DFT results

ferroelectric orthorhombic HfO2, titanium atom occupying a hafnium lattice site, net spin 1 μB at charge +1 and 0 μB at charge 0 | HSE06 (remark: the same atoms are lower as another defect; such barriers missed their lab check, and real ones can be far lower) | classical capture barrier from the configuration-coordinate curves (electron capture at charge +1) 2.28 eV
4H-SiC [P63mc], vacancy of C next to a vacancy of Si, on the hexagonal site of Si and the quasi-cubic site of C, net spin 2 μB at charge 0 and 1 μB at charge -1, in a metastable form at charge -1 | HSE06 (remark: the spin is unsure; from an extrapolated curve; such barriers missed their lab check, and real ones can be far lower) | classical capture barrier from the configuration-coordinate curves (electron capture at charge 0) 0.42 eV
diamond cubic Si [Fd-3m, cubic], substitutional zinc, net spin 2 μB at charge 0 and 1 μB at charge -1 | r2SCAN (remark: the spin is unsure; the carrier changes its orbital on the way; from an extrapolated curve; such barriers missed their lab check, and real ones can be far lower) | classical capture barrier from the configuration-coordinate curves (electron capture at charge 0) 1.49 eV | classical capture barrier from the configuration-coordinate curves (hole capture at charge -1) 0.24 eV
zinc-blende Si0.5Ge0.5 [F-43m, cubic], selenium atom occupying a silicon lattice site, an ordered alloy, net spin 1 μB at charge +1 and 0 μB at charge 0 | DD-r2SCAN (remark: from an extrapolated curve; such barriers missed their lab check, and real ones can be far lower) | classical capture barrier from the configuration-coordinate curves (electron capture at charge +1) 1.66 eV
β-N4Si3, niobium atom occupying a silicon lattice site, net spin 2 μB at charge -1 and 1 μB at charge -2 | HSE06 (remark: such barriers missed their lab check, and real ones can be far lower) | classical capture barrier from the configuration-coordinate curves (electron capture at charge -1) 0.02 eV | Marcus capture barrier (electron capture at charge -1) 0.04 eV
quartz (O2Si) [P3_221, trigonal], magnesium atom occupying a silicon lattice site, net spin 0 μB at charge 0 and 1 μB at charge -1 | HSE06 (remark: it has rearranged away from the named sites; a lower electronic state was found; one vibration describes it poorly; such barriers missed their lab check, and real ones can be far lower) | classical capture barrier from the configuration-coordinate curves (electron capture at charge 0) 0.00 eV | classical capture barrier from the configuration-coordinate curves (hole capture at charge -1) 0.00 eV
monoclinic ZrO2 [P21/c], Ca on Zr's site, net spin 0 μB at charge 0 and 1 μB at charge -1 | HISS (remark: one charge is never the lowest (negative U); the carrier changes its orbital on the way; one vibration describes it poorly; from an extrapolated curve; such barriers missed their lab check, and real ones can be far lower) | classical capture barrier from the configuration-coordinate curves (electron capture at charge 0) 0.05 eV | Marcus capture barrier (electron capture at charge 0) 0.00 eV
GaInO4Zn [P2/m, monoclinic], cobalt atom occupying a gallium lattice site, with its cations ordered, net spin 4 μB at charge 0 and 3 μB at charge -1 | r2SCAN (remark: from an extrapolated curve; such barriers missed their lab check, and real ones can be far lower) | classical capture barrier from the configuration-coordinate curves (hole capture at charge -1) 0.17 eV
beta-Ga2O3 [C2/m, monoclinic], gallium monovacancy, on the Ga site with 4 O neighbours at a mean 1.84 Å, net spin 2 μB at charge -1 and 1 μB at charge -2, in a metastable form at charge -2 | HISS (remark: one charge is never the lowest (negative U); from an extrapolated curve; such barriers missed their lab check, and real ones can be far lower) | classical capture barrier from the configuration-coordinate curves (electron capture at charge -1) 0.21 eV
wurtzite GaN, gallium interstitial, net spin 1 μB at charge +2 and 0 μB at charge +1 | DD-r2SCAN (remark: one vibration describes it poorly; such barriers missed their lab check, and real ones can be far lower) | classical capture barrier from the configuration-coordinate curves (electron capture at charge +2) 0.23 eV | Marcus capture barrier (electron capture at charge +2) 0.04 eV | classical capture barrier from the configuration-coordinate curves (hole capture at charge +1) 0.84 eV | Marcus capture barrier (hole capture at charge +1) 0.42 eV
zinc-blende AsGa, iridium in an interstitial position, net spin 2 μB at charge +1 and 1 μB at charge 0, in a metastable form at charge +1 | HSE06 (remark: the spin is unsure; from an extrapolated curve; such barriers missed their lab check, and real ones can be far lower) | classical capture barrier from the configuration-coordinate curves (hole capture at charge 0) 0.01 eV
α-Al2O3 [R-3c], Rh on Al's site, net spin 2 μB at charge +2 and 1 μB at charge +1 | HSE06 (remark: such barriers missed their lab check, and real ones can be far lower) | classical capture barrier from the configuration-coordinate curves (hole capture at charge +1) 0.08 eV | Marcus capture barrier (hole capture at charge +1) 0.08 eV